Simulation summary

In4 Mo1 Nb1 S4 (P6̄m2); r2SCAN, for the best-conducting or the mean polarisation; lowest plasmon resonance energy (max-conductivity or avg. polarization): 9.16 eV
Cd1 Pt2 Sr2 (Immm); r2SCAN, for the best-conducting or the mean polarisation; lowest plasmon resonance energy (max-conductivity or avg. polarization): 8.63 eV
Ba1 P1 Pt1 (P6̄m2); r2SCAN, for the best-conducting or the mean polarisation (remark: above a zero of ε1 at 1.02 eV that is too damped to count); lowest plasmon resonance energy (max-conductivity or avg. polarization): 12.19 eV
Ba3 Bi4 K1 O12 (Pmm2); r2SCAN, for the best-conducting or the mean polarisation; lowest plasmon resonance energy (max-conductivity or avg. polarization): 1.74 eV
O16 P4 Sr7 Ti9 (P4/mmm), wavelength: 555, thickness: 200; r2SCAN, for the best-conducting or the mean polarisation (remark: above a zero of ε1 at 1.14 eV that is too damped to count); lowest plasmon resonance energy (max-conductivity or avg. polarization): 13.74 eV
Bi1 Hg1 Li6 (R3̄m); r2SCAN+rVV10, for the best-conducting or the mean polarisation (remark: above a zero of ε1 at 1.92 eV that is too damped to count); lowest plasmon resonance energy (max-conductivity or avg. polarization): 10.73 eV
Al4 Ca1 (I4/mmm); r2SCAN, for the best-conducting or the mean polarisation (remark: above a zero of ε1 at 1.46 eV that is too damped to count); lowest plasmon resonance energy (max-conductivity or avg. polarization): 13.48 eV
Ba2 Cu1 P2 Pt1 (Pmm2), wavelength: 633, thickness: 10; PBEsol, for the best-conducting or the mean polarisation; lowest plasmon resonance energy (max-conductivity or avg. polarization): 11.73 eV; ħω at interband Im ε = 1 (best-conducting or mean polarization): 0.45 eV
Al1 C1 Y1 (Cmcm); r2SCAN+rVV10, for the best-conducting or the mean polarisation; lowest plasmon resonance energy (max-conductivity or avg. polarization): 16.76 eV
Al1 Nb6 Pt1 (Pm3̄); r2SCAN, for the best-conducting or the mean polarisation; lowest plasmon resonance energy (max-conductivity or avg. polarization): 21.07 eV
Br1 Te4 Tl3 (P4/mmm); r2SCAN+rVV10, for the best-conducting or the mean polarisation; lowest plasmon resonance energy (max-conductivity or avg. polarization): 2.73 eV
Pt1 S1 Sb1 (Pca2₁); r2SCAN, for the best-conducting or the mean polarisation; lowest plasmon resonance energy (max-conductivity or avg. polarization): 18.58 eV
Al1 Mg1 Pd1 (Pnma), wavelength: 633, thickness: 10; PBE, for the best-conducting or the mean polarisation; lowest plasmon resonance energy (max-conductivity or avg. polarization): 15.27 eV
YCBr (C2/m); r2SCAN+rVV10, for the best-conducting or the mean polarisation; lowest plasmon resonance energy (max-conductivity or avg. polarization): 2.45 eV
Heusler Cu2ZrAl (Fm-3m); r2SCAN, for the best-conducting or the mean polarisation (remark: above a zero of ε1 at 1.06 eV that is too damped to count); lowest plasmon resonance energy (max-conductivity or avg. polarization): 14.85 eV
Ag4 Zr5 (I4/mmm); r2SCAN, for the best-conducting or the mean polarisation (remark: above a zero of ε1 at 1.25 eV that is too damped to count); lowest plasmon resonance energy (max-conductivity or avg. polarization): 13.45 eV
Na7Pd2As (C2/m); r2SCAN, for the best-conducting or the mean polarisation; lowest plasmon resonance energy (max-conductivity or avg. polarization): 8.04 eV
B2 N2 Zn1 (P3̄m1), wavelength: 633, thickness: 10; PBEsol, for the best-conducting or the mean polarisation; lowest plasmon resonance energy (max-conductivity or avg. polarization): 1.64 eV
S2 Ta1 (P6₃/mmc); r2SCAN, for the best-conducting or the mean polarisation; lowest plasmon resonance energy (max-conductivity or avg. polarization): 0.79 eV
Bi1 Li2 Pt1 (F4̄3m); r2SCAN+rVV10, for the best-conducting or the mean polarisation (remark: above a zero of ε1 at 2.04 eV that is too damped to count); lowest plasmon resonance energy (max-conductivity or avg. polarization): 12.94 eV
Ba2 Bi4 Zn3 (P4mm); r2SCAN+rVV10, for the best-conducting or the mean polarisation; lowest plasmon resonance energy (max-conductivity or avg. polarization): 11.09 eV
Al1 Ca2 Pt2 (C2/c), wavelength: 633, thickness: 10; PBEsol, for the best-conducting or the mean polarisation; lowest plasmon resonance energy (max-conductivity or avg. polarization): 11.10 eV
Cu2 Na1 S2 (P3̄m1); r2SCAN+rVV10, for the best-conducting or the mean polarisation; lowest plasmon resonance energy (max-conductivity or avg. polarization): 1.83 eV
Ga1 In1 Li1 (Pnma); r2SCAN, for the best-conducting or the mean polarisation (remark: above a zero of ε1 at 1.07 eV that is too damped to count); lowest plasmon resonance energy (max-conductivity or avg. polarization): 12.22 eV
C6 Lu1 Y2 (I4/mmm), wavelength: 633, thickness: 10; PBE, for the best-conducting or the mean polarisation; lowest plasmon resonance energy (max-conductivity or avg. polarization): 3.15 eV
tetragonal GeP, wavelength: 800, thickness: 10; PBEsol, for the best-conducting or the mean polarisation; lowest plasmon resonance energy (max-conductivity or avg. polarization): 18.35 eV; ħω at interband Im ε = 1 (best-conducting or mean polarization): 1.12 eV
Ac1 F1 Te2 (Amm2); r2SCAN+rVV10, for the best-conducting or the mean polarisation; lowest plasmon resonance energy (max-conductivity or avg. polarization): 2.76 eV
MnP-type PtGe; r2SCAN, for the best-conducting or the mean polarisation (remark: above a zero of ε1 at 1.42 eV that is too damped to count); lowest plasmon resonance energy (max-conductivity or avg. polarization): 19.15 eV
Mg1 Pt1 Sn1 (F4̄3m), wavelength: 633, thickness: 10; PBE, for the best-conducting or the mean polarisation; lowest plasmon resonance energy (max-conductivity or avg. polarization): 2.55 eV
Pd1 Te1 (Fm3̄m), wavelength: 633, thickness: 10; PBEsol, for the best-conducting or the mean polarisation; lowest plasmon resonance energy (max-conductivity or avg. polarization): 17.15 eV
KInC4 (P6/mmm); r2SCAN+rVV10, for the best-conducting or the mean polarisation; lowest plasmon resonance energy (max-conductivity or avg. polarization): 1.86 eV
As1 Ba1 Bi1 Mg1 (I4/mmm); r2SCAN+rVV10, for the best-conducting or the mean polarisation; lowest plasmon resonance energy (max-conductivity or avg. polarization): 1.90 eV